DFT (LDA) gives Cs<sub>2</sub>Pd<sub>2</sub>PtSe<sub>4</sub> [#69] an energy of mixing from Cs2Pd3Se4 and Cs2Pt3Se4 in the Fmmm structure of -2.783 meV/atom.